Relaxed structures from a DFT study of these cases:
- an O vacancy with added F near the interface of Al2O3 on As-terminated GaAs(001)
- an O vacancy near the interface of Al2O3 on As-terminated GaAs(001)

They can include metastable forms and reference structures, such as a clean host or a free molecule. Learned potentials proposed many of the starting structures, and made any amorphous part.

A periodic cell (Al56As56FGa48H4O77, charge +1), relaxed in r2SCAN:
242
Lattice="11.3358 0 0 0 11.3358 0 -0.0883 -0.3394 31.3893" pbc="T T T"
As 9.63 3.469 0.04
As 3.646 3.522 0.264
As 1.124 6.528 0.262
As 7.548 7.307 0.299
As 0.874 0.397 0.377
H 0.06 5.471 0.505
As 10.327 10.016 0.545
As 4.861 10.148 0.743
As 6.572 0.583 0.921
Ga 8.585 5.28 1.396
Ga 11.17 2.515 1.616
Ga 2.712 5.268 1.689
Ga 5.393 2.674 1.757
Ga 0.045 8.067 1.809
Ga 5.91 8.174 1.877
Ga 2.764 11.016 1.888
Ga 8.587 10.935 2.08
As 7.089 3.966 3.007
As 4.251 6.732 3.049
As 9.854 6.673 3.123
As 1.328 3.844 3.152
As 4.137 1.161 3.287
As 9.952 1.157 3.294
As 1.453 9.478 3.252
As 7.158 9.531 3.453
Ga 5.667 5.322 4.499
Ga 8.431 2.566 4.58
Ga 11.289 5.289 4.561
Ga 2.886 8.066 4.617
Ga 0.02 10.968 4.635
Ga 2.728 2.542 4.685
Ga 8.566 8.038 4.719
Ga 5.622 11.032 4.665
As 7.074 1.109 6.033
As 4.249 3.942 6.004
As 9.879 3.916 6.037
As 1.418 6.674 6.006
As 4.236 9.551 6.043
As 1.396 1.048 6.084
As 7.051 6.672 6.051
As 9.959 9.539 6.06
Ga 5.646 2.515 7.436
Ga 0.043 8.117 7.443
Ga 5.669 8.144 7.447
Ga 8.504 10.982 7.43
Ga 11.293 2.471 7.453
Ga 2.837 5.311 7.46
Ga 8.481 5.297 7.481
Ga 2.83 10.968 7.48
As 9.904 1.048 8.886
As 4.264 1.073 8.866
As 1.41 3.876 8.865
As 7.068 3.883 8.893
As 4.251 6.74 8.88
As 9.93 6.728 8.861
As 1.423 9.529 8.885
As 7.096 9.558 8.861
Ga 2.838 2.471 10.289
Ga 8.488 2.466 10.299
Ga -0.005 5.298 10.275
Ga 5.679 5.333 10.289
Ga 2.841 8.14 10.313
Ga 8.517 8.137 10.28
Ga -0.012 10.933 10.281
Ga 5.696 10.999 10.274
As 1.419 1.013 11.672
As 7.121 1.037 11.742
As 4.272 3.918 11.698
As 9.877 3.925 11.705
As 1.425 6.687 11.714
As 7.122 6.718 11.73
As 9.899 9.536 11.738
As 4.272 9.588 11.687
Ga 11.28 2.425 13.001
Ga 5.729 2.531 13.088
Ga -0.031 8.066 13.104
Ga 5.714 8.192 13.068
Ga 2.865 10.986 13.126
Ga 2.861 5.304 13.152
Ga 8.492 5.304 13.231
Ga 8.523 10.956 13.209
As 1.419 3.74 14.408
As 9.986 1.071 14.548
As 4.297 1.164 14.476
As 4.358 6.78 14.522
As 1.415 9.477 14.461
As 7.055 9.522 14.616
As 7.086 3.852 14.672
As 9.946 6.708 14.678
Ga 0.004 5.023 15.879
Ga 2.872 8.156 15.9
Ga 0.147 10.959 15.905
Ga 5.689 11.118 15.909
Ga 2.858 2.489 15.974
Ga 5.583 5.265 16.038
Ga 8.562 2.404 16.082
Ga 8.565 8.235 16.116
As 2.001 6.045 17.025
As 9.608 10.14 17.149
As 3.714 10.183 17.146
As 1.88 0.634 17.387
As 3.769 4.313 17.447
As 10.269 3.488 17.519
As 7.049 1.008 17.56
As 7.122 6.653 17.55
H 5.967 2.107 17.73
Al 9.168 5.489 18.081
H 1.496 6.264 18.44
Al 9.98 9.835 19.426
Al 4.085 10.344 19.492
O 9.693 6.095 19.66
Al 7.131 6.341 20.029
O 10.898 8.329 19.962
O 5.192 0.315 20.087
F 4.681 8.761 20.098
O 8.344 10.138 20.118
O 2.185 7.642 20.203
O 2.471 10.467 20.177
Al 7.203 0.158 20.254
O 2.615 2.177 20.315
Al 1.373 0.624 20.371
Al 1.171 9.148 20.397
O -0.017 10.684 20.4
O 8.152 1.697 20.509
O 0.098 1.966 20.536
O 5.414 3.254 20.453
Al 4.337 1.839 20.602
O 0.395 4.694 20.607
O 7.839 4.71 20.567
O 5.441 6.236 20.581
Al 3.901 7.191 20.679
O 3.117 5.381 20.762
Al 1.5 6.064 20.776
Al 7.159 3.144 20.908
Al 9.81 4.802 20.921
O 7.903 7.665 20.873
Al 1.283 3.207 21.002
Al 9.698 7.48 21.012
Al 4.686 4.741 21.209
Al 9.851 1.659 21.258
Al 7.865 9.241 21.825
O 9.601 3.299 22.001
O 7.176 10.95 22.091
O 9.843 6.078 22.181
O 9.623 8.976 22.166
O 1.056 9.144 22.171
O 1.674 0.71 22.26
O 4.33 1.669 22.361
O 3.773 7.667 22.393
Al 10.925 10.209 22.406
O 10.065 0.452 22.486
O 1.279 6.456 22.514
O 6.955 2.848 22.654
O 1.425 3.499 22.852
O 4.815 4.464 22.9
O 4.017 10.198 22.914
Al 3.305 0.364 23.002
Al 2.096 7.993 22.978
O 6.657 8.549 23.113
Al 4.906 8.797 23.203
Al 8.529 3.075 23.435
Al 5.391 2.535 23.498
Al 1.309 1.847 23.611
Al 7.497 0.232 23.739
Al 1.283 5.14 23.703
Al 9.537 5.959 23.909
O 11.222 10.434 24.193
O 8.605 1.569 24.26
O 8.478 4.542 24.345
O 5.98 0.901 24.373
O 8.722 7.415 24.414
O 2.691 1.118 24.493
Al 10.016 0.449 24.594
O 11.256 1.877 24.631
Al 4.581 5.035 24.616
O 2.748 5.603 24.59
O 8.648 10.432 24.558
O 11.087 5.402 24.664
O 2.055 8.523 24.652
Al 6.71 7.677 24.782
O 4.915 8.252 24.889
O 4.901 3.286 24.981
O 6.263 5.937 25.001
Al 9.087 8.896 25.331
Al 0.769 9.557 25.387
Al 7.483 4.915 25.836
Al 3.486 8.995 25.782
O 4.222 10.592 25.942
Al 5.593 0.346 26.019
Al 2.834 0.553 26.201
O 7.54 8.521 26.239
O 10.711 8.768 26.256
Al -0.037 2.018 26.432
Al 2.729 6.033 26.387
O 1.875 10.374 26.417
O 10.28 0.539 26.507
O 4.147 5.042 26.492
Al 10.81 5.154 26.512
O 8.97 5.653 26.593
O 1.702 1.909 26.81
Al 4.714 3.38 26.752
O 6.978 0.042 26.941
O 4.444 1.503 26.855
O 10.58 3.499 26.977
O 6.549 3.841 26.954
O 1.137 5.617 26.963
O 3.169 7.688 26.951
Al 7.683 8.418 27.971
Al 11.104 8.694 28.087
Al 10.315 0.32 28.281
O 3.739 3.161 28.428
Al 8.818 5.688 28.38
O 7.396 6.753 28.473
Al 1.732 2.386 28.564
O 10.541 5.553 28.631
O 9.388 8.61 28.588
Al 6.933 0.141 28.66
O 11.196 1.786 28.69
Al 6.813 3.584 28.733
O 1.036 7.637 28.663
O 0.176 10.347 28.66
Al 4.433 1.401 28.765
Al 2.958 7.722 28.75
O 8.48 4.05 28.873
Al 1.041 5.757 28.906
O 5.133 -0.23 29.012
O 6.229 1.943 28.984
O 8.793 0.015 29.121
O 2.645 0.897 29.057
Al 10.524 3.551 29.056
O 1.045 3.912 29.141
O 2.907 5.909 29.063
O 7.095 9.537 29.224
O 4.833 7.798 29.286
O 5.656 4.868 29.386
O 2.938 9.439 29.369
Al 1.739 10.749 29.547
Al 3.901 4.503 29.637
Al 6.098 6.579 29.737
Al 4.751 9.551 29.745
Al 8.791 9.718 29.954
H 6.862 0.412 30.853

A periodic cell (Al56As56FGa48H4O77, charge +1), relaxed in r2SCAN:
242
Lattice="11.3358 0 0 0 11.3358 0 -0.0883 -0.3394 31.3893" pbc="T T T"
As 9.629 3.451 0.04
As 3.655 3.511 0.252
As 1.14 6.518 0.268
As 7.552 7.293 0.296
As 0.885 0.391 0.38
H 0.074 5.461 0.505
As 10.345 10.005 0.553
As 4.868 10.138 0.742
As 6.58 0.572 0.921
Ga 8.592 5.269 1.392
Ga 11.175 2.507 1.614
Ga 5.399 2.666 1.749
Ga 2.724 5.253 1.686
Ga 0.057 8.056 1.813
Ga 5.917 8.163 1.873
Ga 2.773 11.008 1.887
Ga 8.597 10.923 2.079
As 7.095 3.957 3.001
As 4.259 6.721 3.044
As 1.336 3.833 3.148
As 9.86 6.662 3.118
As 9.959 1.148 3.292
As 4.146 1.154 3.282
As 1.463 9.47 3.251
As 7.164 9.521 3.449
Ga 5.673 5.312 4.494
Ga 8.435 2.557 4.575
Ga 11.295 5.279 4.555
Ga 2.893 8.055 4.613
Ga 0.026 10.958 4.63
Ga 2.734 2.531 4.68
Ga 8.572 8.027 4.714
Ga 5.628 11.023 4.66
As 7.078 1.101 6.026
As 4.253 3.934 5.997
As 9.882 3.908 6.03
As 1.422 6.665 5.999
As 7.055 6.663 6.044
As 4.241 9.543 6.035
As 1.4 1.039 6.077
As 9.964 9.53 6.053
Ga 5.649 2.507 7.427
Ga 11.296 2.462 7.444
Ga 0.046 8.108 7.435
Ga 5.673 8.136 7.44
Ga 8.508 10.974 7.422
Ga 2.84 5.302 7.452
Ga 8.483 5.288 7.473
Ga 2.834 10.958 7.472
As 9.907 1.041 8.877
As 4.266 1.065 8.855
As 1.41 3.867 8.855
As 7.069 3.876 8.883
As 4.252 6.733 8.871
As 9.93 6.72 8.851
As 1.425 9.521 8.876
As 7.098 9.551 8.851
Ga 2.837 2.462 10.278
Ga 8.489 2.46 10.287
Ga -0.007 5.288 10.263
Ga 5.679 5.327 10.278
Ga 2.84 8.132 10.303
Ga 8.517 8.129 10.269
Ga -0.011 10.925 10.271
Ga 5.697 10.992 10.263
As 1.419 1.006 11.662
As 7.121 1.032 11.728
As 4.268 3.913 11.683
As 9.874 3.919 11.694
As 1.418 6.679 11.7
As 7.121 6.712 11.718
As 9.898 9.53 11.725
As 4.272 9.581 11.674
Ga 11.276 2.418 12.987
Ga 5.73 2.529 13.069
Ga 2.851 5.294 13.135
Ga 11.296 8.054 13.093
Ga 5.712 8.187 13.056
Ga 2.867 10.978 13.114
Ga 8.488 5.3 13.221
Ga 8.522 10.952 13.195
As 1.408 3.736 14.395
As 1.41 9.467 14.441
As 9.98 1.067 14.535
As 4.301 1.163 14.455
As 4.348 6.77 14.498
As 7.055 9.518 14.602
As 7.08 3.849 14.657
As 9.937 6.703 14.674
Ga 2.852 2.479 15.948
Ga -0.011 5.014 15.872
Ga 2.856 8.132 15.876
Ga 0.144 10.953 15.882
Ga 5.698 11.124 15.89
Ga 5.565 5.258 16.017
Ga 8.559 2.407 16.068
Ga 8.554 8.235 16.114
As 1.993 6.026 17.012
As 9.614 10.135 17.144
As 3.706 10.183 17.097
As 1.877 0.628 17.352
As 3.763 4.296 17.426
As 7.055 1.011 17.55
As 10.234 3.509 17.52
As 7.062 6.666 17.54
H 5.976 2.111 17.724
Al 9.099 5.497 18.08
H 1.49 6.247 18.428
Al 9.99 9.847 19.424
Al 4.068 10.477 19.415
O 9.605 6.113 19.653
O 10.904 8.314 19.945
Al 7.004 6.341 20.022
O 5.212 0.365 20.08
F 4.81 8.952 20.083
O 8.344 10.153 20.103
Al 7.224 0.193 20.244
O 2.265 7.539 20.205
O 2.473 10.422 20.168
O 2.636 2.032 20.317
Al 1.373 0.633 20.438
O 5.191 6.246 20.423
Al 1.174 9.112 20.387
O -0.009 10.678 20.414
O 8.132 1.743 20.539
O 5.365 3.286 20.506
Al 4.35 1.843 20.644
O 0.161 2.023 20.596
O 0.275 4.709 20.618
O 7.737 4.757 20.602
Al 3.994 7.515 20.659
O 2.776 4.729 20.771
Al 1.507 5.974 20.771
Al 1.445 3.331 20.947
Al 9.784 4.827 20.929
O 7.805 7.669 20.863
Al 7.105 3.18 20.964
Al 9.64 7.48 20.974
Al 4.503 4.747 21.191
Al 9.884 1.716 21.269
Al 7.841 9.25 21.807
O 9.542 3.333 22.015
O 9.599 8.979 22.122
O 7.175 10.958 22.087
O 9.8 6.114 22.175
O 1.049 9.099 22.155
O 1.655 0.649 22.305
O 4.33 1.669 22.409
O 3.784 7.76 22.375
Al 10.92 10.208 22.383
O 10.062 0.462 22.472
O 1.334 6.42 22.496
O 6.902 2.858 22.713
O 1.422 3.486 22.881
O 4.765 4.855 22.857
Al 3.278 0.36 23.023
Al 2.092 7.965 22.988
O 4.07 10.243 22.967
O 6.666 8.573 23.147
Al 4.924 8.832 23.264
Al 8.505 3.076 23.457
Al 1.295 1.851 23.61
Al 5.45 2.325 23.6
Al 7.541 0.186 23.739
Al 1.297 5.115 23.705
Al 9.532 5.962 23.9
O 11.218 10.414 24.176
O 8.602 1.557 24.259
O 6.018 0.807 24.427
O 8.483 4.543 24.367
O 8.731 7.417 24.431
O 2.688 1.123 24.509
Al 10.03 0.444 24.602
O 11.254 1.858 24.648
Al 4.586 5.093 24.583
O 11.085 5.403 24.647
O 2.715 5.636 24.623
O 2.061 8.53 24.647
O 8.673 10.416 24.569
Al 6.729 7.676 24.807
O 4.903 3.317 24.897
O 4.916 8.243 24.921
O 6.287 5.956 25.054
Al 9.103 8.886 25.354
Al 0.768 9.555 25.381
Al 3.473 8.979 25.805
Al 7.498 4.922 25.856
O 4.22 10.567 25.998
Al 5.611 0.281 26.083
Al 2.832 0.547 26.209
O 7.553 8.528 26.257
O 10.723 8.762 26.266
Al 2.717 6.012 26.408
O 1.867 10.371 26.414
O 10.283 0.523 26.518
Al -0.035 2.006 26.451
O 4.147 5.028 26.473
Al 10.81 5.138 26.481
O 8.994 5.656 26.617
Al 4.723 3.374 26.698
O 4.472 1.504 26.831
O 1.71 1.904 26.815
O 6.55 3.814 26.932
O 7.011 0.009 26.981
O 10.584 3.495 26.978
O 1.113 5.614 26.981
O 3.153 7.673 26.963
Al 7.692 8.415 27.988
Al 11.114 8.689 28.097
Al 10.32 0.311 28.293
O 3.745 3.149 28.408
Al 8.83 5.679 28.406
O 7.405 6.746 28.478
Al 1.748 2.381 28.564
O 9.398 8.604 28.599
Al 6.949 0.132 28.699
O 11.203 1.781 28.683
Al 6.807 3.574 28.718
O 10.539 5.526 28.708
O 1.036 7.628 28.683
O 0.186 10.341 28.667
Al 4.445 1.401 28.759
Al 2.955 7.711 28.76
O 8.469 4.038 28.87
Al 1.034 5.747 28.921
O 5.138 -0.237 29.006
O 2.659 0.886 29.047
O 6.235 1.933 28.99
O 2.907 5.895 29.049
O 8.807 0.005 29.15
Al 10.537 3.552 29.071
O 1.061 3.9 29.152
O 7.103 9.527 29.249
O 4.835 7.788 29.287
O 5.655 4.861 29.37
O 2.943 9.431 29.371
Al 1.748 10.744 29.549
Al 3.902 4.49 29.618
Al 6.1 6.568 29.734
Al 4.755 9.543 29.744
Al 8.803 9.703 29.974
H 6.87 0.402 30.852

A periodic cell (Al56As56FGa48H4O77, charge +1), relaxed in r2SCAN:
242
Lattice="11.3358 0 0 0 11.3358 0 -0.0883 -0.3394 31.3893" pbc="T T T"
As 9.629 3.45 0.044
As 3.653 3.512 0.246
As 1.15 6.526 0.268
As 7.555 7.304 0.279
As 0.891 0.395 0.378
H 0.084 5.467 0.499
As 10.348 10.006 0.55
As 4.869 10.14 0.739
As 6.582 0.573 0.917
Ga 8.602 5.279 1.39
Ga 11.189 2.507 1.61
Ga 5.407 2.671 1.741
Ga 2.735 5.257 1.684
Ga 0.065 8.066 1.811
Ga 5.926 8.171 1.87
Ga 2.781 11.014 1.885
Ga 8.608 10.929 2.077
As 7.105 3.963 2.993
As 4.274 6.724 3.038
As 1.347 3.836 3.143
As 9.873 6.668 3.113
As 1.476 9.475 3.248
As 4.157 1.161 3.277
As 9.972 1.153 3.288
As 7.177 9.526 3.445
Ga 5.689 5.317 4.49
Ga 8.451 2.565 4.569
Ga 11.31 5.284 4.55
Ga 2.911 8.06 4.607
Ga 0.042 10.964 4.627
Ga 2.75 2.538 4.677
Ga 8.587 8.033 4.709
Ga 5.644 11.031 4.654
As 7.098 1.105 6.018
As 4.272 3.938 5.991
As 9.901 3.912 6.024
As 1.442 6.668 5.99
As 7.074 6.667 6.04
As 4.262 9.546 6.029
As 9.983 9.533 6.047
As 1.421 1.042 6.074
Ga -0.018 2.468 7.441
Ga 5.673 2.511 7.421
Ga 2.862 5.307 7.447
Ga 0.07 8.111 7.426
Ga 5.696 8.141 7.436
Ga 8.53 10.979 7.415
Ga 8.506 5.293 7.47
Ga 2.859 10.961 7.468
As 4.296 1.066 8.848
As 1.436 3.872 8.85
As 9.96 6.722 8.843
As 7.126 9.555 8.845
As 9.932 1.043 8.869
As 7.095 3.877 8.877
As 4.275 6.736 8.864
As 1.452 9.52 8.868
Ga 2.867 2.464 10.268
Ga 8.518 2.462 10.283
Ga 0.022 5.294 10.262
Ga 5.705 5.329 10.269
Ga 2.865 8.131 10.301
Ga 8.553 8.135 10.261
Ga 0.021 10.929 10.261
Ga 5.731 10.997 10.26
As 1.452 1.007 11.65
As 7.159 1.034 11.729
As 4.296 3.913 11.672
As 9.909 3.916 11.687
As 1.448 6.679 11.706
As 7.158 6.711 11.698
As 9.938 9.534 11.719
As 4.3 9.584 11.662
Ga -0.02 2.417 12.983
Ga 5.748 8.185 13.028
Ga 5.761 2.537 13.06
Ga 2.88 5.281 13.138
Ga -0.004 8.065 13.1
Ga 2.901 10.984 13.105
Ga 8.521 5.299 13.206
Ga 8.576 10.959 13.195
As 4.332 1.168 14.445
As 1.443 3.714 14.41
As 1.463 9.476 14.45
As 10.046 1.066 14.547
As 4.399 6.761 14.465
As 7.116 3.85 14.644
As 7.095 9.516 14.566
As 9.968 6.697 14.66
Ga 5.754 11.127 15.848
Ga 0.017 5.016 15.866
Ga 2.918 8.114 15.85
Ga 0.2 10.933 15.924
Ga 2.911 2.474 15.975
Ga 5.601 5.261 16.002
Ga 8.602 2.414 16.053
Ga 8.564 8.215 16.086
As 2.026 6.039 16.969
As 3.828 10.142 17.086
As 9.607 10.134 17.091
As 2.006 0.565 17.411
As 3.794 4.319 17.42
As 7.093 1.012 17.522
As 10.237 3.54 17.52
As 7.056 6.686 17.525
H 6.015 2.115 17.7
Al 9.063 5.502 18.114
H 1.571 6.325 18.371
Al 10.053 9.887 19.357
Al 4.297 10.399 19.4
O 9.613 6.112 19.667
Al 6.839 6.441 20.019
O 10.824 8.364 19.982
O 5.233 0.445 20.073
F 5.256 8.998 20.089
O 8.436 10.245 20.102
O 0.292 10.653 20.063
Al 7.245 0.24 20.225
O 2.103 7.397 20.197
O 2.924 9.657 20.206
O 2.593 2.059 20.302
Al 1.185 9.035 20.347
Al 1.271 0.78 20.361
O 5.022 6.435 20.383
O 8.061 1.827 20.526
O 5.286 3.39 20.529
Al 3.826 7.893 20.545
Al 4.318 1.912 20.629
O 0.09 2.098 20.557
O 7.623 4.858 20.607
O 0.228 4.711 20.692
O 7.77 7.722 20.809
O 2.718 4.688 20.854
Al 1.47 5.934 20.889
Al 7.021 3.271 20.97
Al 1.412 3.357 20.999
Al 9.751 4.855 20.951
Al 9.582 7.489 20.961
Al 9.811 1.753 21.216
Al 4.441 4.915 21.197
Al 7.816 9.27 21.774
O 9.488 3.354 22.006
O 0.983 9.125 22.141
O 7.162 10.967 22.064
O 10.105 0.385 22.229
O 1.653 0.642 22.223
O 9.742 6.134 22.193
O 9.541 8.949 22.18
O 3.699 7.865 22.321
O 4.298 1.695 22.396
Al 10.845 10.138 22.479
O 1.291 6.429 22.592
O 6.855 2.887 22.721
O 1.358 3.457 22.927
O 4.759 5.015 22.86
Al 3.263 0.366 22.99
Al 2.041 8.003 22.995
O 4.148 10.304 23.039
O 6.663 8.579 23.136
Al 4.913 8.824 23.217
Al 8.465 3.075 23.444
Al 1.227 1.796 23.598
Al 5.423 2.309 23.601
Al 7.511 0.156 23.724
Al 1.271 5.096 23.767
Al 9.506 5.949 23.915
O 8.623 1.51 24.158
O 11.157 10.439 24.223
O 6.013 0.81 24.44
O 8.471 4.517 24.392
O 2.63 1.085 24.483
O 8.704 7.4 24.457
Al 4.575 5.123 24.588
O 8.642 10.413 24.608
O 11.214 1.806 24.687
O 11.049 5.388 24.678
O 2.689 5.613 24.675
O 2.047 8.602 24.655
Al 9.968 0.427 24.766
Al 6.729 7.657 24.781
O 4.856 3.33 24.867
O 4.906 8.194 24.872
O 6.287 5.949 25.074
Al 9.072 8.867 25.379
Al 0.747 9.591 25.425
Al 3.517 8.915 25.763
Al 7.485 4.913 25.874
O 4.155 10.535 26.017
Al 5.564 0.247 26.08
Al 2.782 0.56 26.204
O 7.513 8.523 26.259
O 10.696 8.768 26.283
Al -0.049 2.008 26.5
O 4.159 5.03 26.494
Al 10.78 5.135 26.504
Al 2.705 5.98 26.458
O 1.731 10.491 26.479
O 10.212 0.547 26.591
O 8.973 5.654 26.64
Al 4.706 3.363 26.676
O 4.44 1.492 26.81
O 1.702 1.962 26.808
O 6.534 3.784 26.922
O 6.968 -0.014 26.981
O 10.551 3.494 27.007
O 1.084 5.607 27.001
O 3.134 7.669 26.954
Al 7.654 8.406 27.988
Al 11.078 8.69 28.119
Al 10.291 0.314 28.363
O 3.724 3.141 28.401
Al 8.804 5.678 28.43
O 7.372 6.738 28.475
Al 1.756 2.401 28.566
O 9.358 8.594 28.607
Al 6.919 0.123 28.7
Al 4.422 1.393 28.75
O 11.203 1.78 28.691
Al 6.781 3.566 28.714
O 10.514 5.526 28.735
O 1.014 7.633 28.685
O 0.141 10.333 28.712
Al 2.934 7.718 28.755
O 8.435 4.039 28.886
Al 1.01 5.752 28.936
O 5.112 -0.24 29.005
O 2.64 0.889 29.036
O 6.21 1.925 28.981
O 2.889 5.892 29.015
Al 10.528 3.554 29.089
O 8.764 -0.012 29.181
O 1.05 3.905 29.167
O 4.807 7.778 29.29
O 7.057 9.512 29.251
O 5.633 4.856 29.365
O 2.927 9.432 29.369
Al 1.734 10.746 29.538
Al 3.883 4.488 29.607
Al 6.076 6.561 29.735
Al 4.746 9.537 29.742
Al 8.754 9.672 29.999
H 6.859 0.409 30.846

A periodic cell (Al56As56FGa48H4O77, charge -1), relaxed in r2SCAN:
242
Lattice="11.3358 0 0 0 11.3358 0 -0.0883 -0.3394 31.3893" pbc="T T T"
As 9.628 3.458 0.052
As 3.64 3.533 0.261
As 1.138 6.539 0.27
As 7.528 7.291 0.307
As 0.879 0.397 0.37
H 0.07 5.482 0.503
As 10.327 10.019 0.56
As 4.852 10.146 0.737
As 6.562 0.585 0.913
Ga 8.579 5.277 1.396
Ga 11.169 2.519 1.624
Ga 5.38 2.68 1.745
Ga 2.714 5.276 1.69
Ga 0.041 8.075 1.811
Ga 5.898 8.179 1.877
Ga 2.753 11.023 1.883
Ga 8.577 10.945 2.075
As 7.07 3.979 2.999
As 4.235 6.75 3.05
As 1.319 3.861 3.15
As 9.84 6.687 3.116
As 4.122 1.176 3.277
As 9.935 1.17 3.292
As 1.44 9.494 3.252
As 7.143 9.547 3.447
Ga 5.651 5.342 4.495
Ga 8.411 2.587 4.574
Ga 11.273 5.309 4.556
Ga 2.869 8.087 4.619
Ga 0.001 10.986 4.633
Ga 2.713 2.559 4.679
Ga 8.551 8.057 4.713
Ga 5.604 11.053 4.657
As 7.045 1.141 6.019
As 9.85 3.947 6.023
As 4.221 3.973 5.992
As 1.39 6.704 5.996
As 7.024 6.704 6.039
As 4.209 9.585 6.032
As 1.368 1.078 6.073
As 9.932 9.568 6.051
Ga 11.262 2.507 7.444
Ga 5.617 2.551 7.428
Ga 0.014 8.151 7.439
Ga 5.64 8.183 7.44
Ga 8.473 11.018 7.422
Ga 2.806 5.345 7.454
Ga 8.45 5.33 7.474
Ga 2.801 11.004 7.476
As 4.224 1.121 8.848
As 1.367 3.922 8.847
As 9.89 6.77 8.841
As 7.054 9.609 8.844
As 9.863 1.095 8.866
As 7.027 3.929 8.877
As 4.21 6.789 8.859
As 1.386 9.574 8.87
Ga 2.795 2.525 10.279
Ga 8.446 2.516 10.292
Ga 11.285 5.346 10.269
Ga 5.635 5.388 10.277
Ga 2.802 8.19 10.308
Ga 8.474 8.187 10.265
Ga 11.28 10.983 10.269
Ga 5.653 11.056 10.27
As 1.369 1.073 11.642
As 7.068 1.105 11.727
As 4.212 3.991 11.671
As 9.82 3.986 11.685
As 1.371 6.747 11.689
As 7.069 6.783 11.7
As 4.225 9.649 11.668
As 9.847 9.593 11.706
Ga 11.23 2.488 12.984
Ga 5.673 2.62 13.074
Ga 2.797 5.37 13.148
Ga 11.244 8.125 13.09
Ga 5.675 8.265 13.063
Ga 2.808 11.052 13.112
Ga 8.431 5.382 13.221
Ga 8.464 11.008 13.194
As 4.236 1.246 14.427
As 1.332 3.829 14.384
As 1.349 9.545 14.423
As 9.914 1.136 14.5
As 4.283 6.878 14.488
As 9.884 6.78 14.647
As 7.011 9.586 14.611
As 7.013 3.954 14.653
Ga 5.621 -0.132 15.878
Ga 2.776 2.562 15.926
Ga 11.215 5.086 15.882
Ga 2.823 8.274 15.901
Ga 0.082 11.041 15.867
Ga 8.488 2.47 16.049
Ga 5.487 5.382 16.031
Ga 8.535 8.283 16.132
As 1.903 6.143 16.951
As 9.559 10.219 17.137
As 3.65 10.316 17.12
As 1.801 0.722 17.319
As 10.125 3.593 17.447
As 3.67 4.403 17.394
As 6.975 1.108 17.509
As 7.095 6.722 17.534
H 5.879 2.203 17.626
H 1.437 6.395 18.358
Al 8.746 5.193 18.616
Al 9.929 9.861 19.426
Al 4.034 10.143 19.521
O 9.851 6.023 19.706
Al 6.541 7.324 19.821
O 10.819 8.358 19.898
O 5.218 0.245 20.118
O 8.3 10.078 20.103
O 2.321 10.404 20.078
O 8.186 4.307 20.171
O 2.058 7.463 20.217
O 2.681 1.964 20.312
O 5.066 6.417 20.338
Al 7.143 0.052 20.392
Al 1.082 9.065 20.366
Al 1.365 0.581 20.457
O 5.433 3.285 20.483
Al 3.836 7.784 20.459
O 11.212 10.699 20.48
O 8.163 1.545 20.595
Al 4.407 1.798 20.601
O 0.201 1.969 20.653
O 0.374 4.585 20.683
F 6.098 8.925 20.679
Al 7.201 3.057 20.849
O 2.845 4.668 20.81
Al 1.55 5.883 20.84
O 7.93 7.484 20.849
Al 9.693 7.354 20.943
Al 1.544 3.251 20.978
Al 9.911 4.692 20.954
Al 4.586 4.849 21.134
Al 9.92 1.599 21.301
Al 7.793 9.107 21.765
O 9.639 3.211 22.086
O 9.567 8.882 22.147
O 1 9.055 22.148
O 9.843 5.99 22.202
O 7.202 10.855 22.178
O 1.724 0.591 22.317
O 3.725 7.774 22.284
O 4.388 1.634 22.385
Al 10.857 10.115 22.393
O 10.066 0.399 22.573
O 6.959 2.853 22.649
O 1.344 6.361 22.555
O 4.869 4.929 22.817
O 1.503 3.418 22.926
Al 3.356 0.317 23.023
Al 2.08 7.944 22.958
O 4.159 10.203 23.087
O 6.717 8.433 23.168
Al 4.964 8.72 23.158
Al 8.542 3 23.452
Al 1.344 1.781 23.61
Al 5.517 2.3 23.552
Al 1.342 5.042 23.726
Al 7.562 0.112 23.79
Al 9.575 5.873 23.906
O 11.205 10.32 24.194
O 8.597 1.507 24.31
O 6.031 0.783 24.432
O 8.528 4.456 24.392
O 2.743 1.079 24.517
Al 4.646 5.076 24.544
O 8.79 7.322 24.469
Al 10.049 0.389 24.578
O -0.04 1.79 24.646
O 2.763 5.564 24.639
O 2.092 8.513 24.642
O 8.691 10.364 24.634
O 11.126 5.313 24.677
O 4.95 3.296 24.85
Al 6.778 7.591 24.788
O 4.943 8.116 24.85
O 6.337 5.885 25.083
Al 9.144 8.817 25.344
Al 0.795 9.516 25.394
Al 3.567 8.857 25.719
Al 7.543 4.844 25.857
O 4.196 10.476 26.036
Al 5.588 0.21 26.056
Al 2.818 0.496 26.207
O 7.579 8.457 26.254
O 10.754 8.698 26.284
Al -0.008 1.962 26.424
Al 2.754 5.942 26.409
O 10.293 0.51 26.542
O 4.191 4.974 26.489
Al 10.841 5.075 26.481
O 1.769 10.425 26.458
O 9.028 5.582 26.64
Al 4.758 3.318 26.653
O 4.476 1.451 26.813
O 1.726 1.891 26.826
O 6.579 3.74 26.928
O 3.182 7.621 26.941
O 6.983 -0.062 26.965
O 10.625 3.439 27.019
O 1.143 5.56 26.996
Al 7.716 8.37 27.98
Al 11.13 8.657 28.092
Al 10.338 0.292 28.302
O 3.773 3.099 28.41
Al 8.854 5.626 28.417
O 7.436 6.705 28.498
Al 1.758 2.343 28.574
O 9.416 8.566 28.609
Al 6.954 0.084 28.676
Al 4.457 1.358 28.731
Al 6.817 3.527 28.71
O 10.559 5.479 28.745
O 1.054 7.593 28.672
Al 2.967 7.681 28.734
O 0.174 10.301 28.706
O 11.233 1.738 28.757
O 8.474 3.994 28.887
Al 1.054 5.712 28.915
O 5.146 -0.276 29.008
O 6.249 1.884 28.983
O 2.926 5.866 29.048
O 8.809 -0.019 29.139
O 2.676 0.852 29.057
Al 10.573 3.511 29.084
O 1.094 3.869 29.176
O 7.122 9.49 29.239
O 4.847 7.759 29.28
O 5.674 4.825 29.368
O 2.944 9.395 29.37
Al 1.752 10.714 29.537
Al 3.918 4.455 29.596
Al 6.11 6.535 29.727
Al 4.752 9.511 29.739
Al 8.817 9.68 29.956
H 6.852 0.411 30.847
